Simulation summary

fluorite CeO₂, (001) biaxial strain, ε = +1% by PET-OMat-S+D3(BJ) (machine-learned potential) -> E_strain 3.110 meV atom⁻¹, average of the two in-plane principal stresses (tension taken as positive) 3.717 GPa
Ge2TeSe [R3m], -3% biaxial strain in the (0001) plane by GGA-PBEsol -> lattice parameter along the a axis 3.925 Å, c-axis length 41.91 Å, density ρ 6.270 g/cm^3, average nearest-neighbor distance ⟨d_NN⟩ 2.710 Å, shortest Ge nearest-neighbour distance 2.642 Å, distance from Ge to its farthest first-shell neighbor 3.095 Å
ordered Cd₀.₅Zn₀.₅F₂, 2D sheet by HSE -> computed minimum vertical band gap 6.308 eV
Ga₃As₂Sb [I4̄m2] by PBE0 -> computed minimum vertical band gap 1.483 eV
Fe₃Co₃Mg₂C₂ [P4mm] by PET-OMat-S (machine-learned potential) -> formation energy 0.0 eV atom⁻¹
InF₃ [R3̄c], external pressure of 5 GPa by r²SCAN -> relative volume variation -11.40 %
ordered W₀.₅Mo₀.₅O₃, 2D sheet, uniaxially strained by +2.4% along a shortest lattice vector by PW91 (remark: doubtful) -> IP 7.9 eV
SnMoS₄ [Imma], external pressure of 1 GPa by GGA-PBEsol -> lattice parameter along the a axis 6.521 Å, lattice constant b 7.437 Å, c-axis length 10.50 Å, density ρ 4.474 g/cm^3, average nearest-neighbor distance ⟨d_NN⟩ 2.424 Å, shortest Mo nearest-neighbour distance 2.374 Å
RuGa [Pm3̄m], cell parameters taken from RuSi by SevenNet-l3i5 (machine-learned potential) -> polycrystalline shear modulus in the Voigt-Reuss-Hill approximation 69.75 GPa, E_Hill 192.8 GPa, C11 376.5 GPa, C12 218.7 GPa, C44 64.24 GPa, ν_VRH 0.382
ordered SrZr₀.₅Ti₀.₅O₃ [I4/m] by r²SCAN -> average volume per atom 13 Å³ per atom
ordered Sb₂Se₀.₅S₂.₅ [P2₁/m] by GGA-PBEsol -> frequency of the lowest Γ-point optical mode (negative values denote imaginary frequencies) 20.25 cm-1
ZnSnO₂ [Pm] by GGA-PBEsol (remark: doubtful) -> static ε_r 16
KLaNBr [R3m], (112̄0) biaxial strain, ε = +1.6% by PET-OMat-S+D3(BJ) (machine-learned potential) -> E_strain 2.998 meV atom⁻¹, average of the two in-plane principal stresses (tension taken as positive) 1.207 GPa
ordered In₀.₅Al₀.₅Sb [R3m], uniaxially strained by -3% along [0001], zero transverse strain by GGA-PBEsol -> hole effective mass (harmonic mean over directions) 0.069 m_0
ordered CdSe₀.₈Te₀.₂ [Imm2] by optB88-vdW -> average volume per atom 31 Å³ per atom
Eu₃Ga₄Si₆ [P3̄m1] by PBE+U -> formation energy -0.3 eV atom⁻¹